DFT results

Crystal & Symmetry & Method & Cell volume per atom [Å3/atom] \\
\hline
ordered Ga0.5In0.5P0.25As0.75 & Pmm2, No. 25 & r²SCAN & 24.8 \\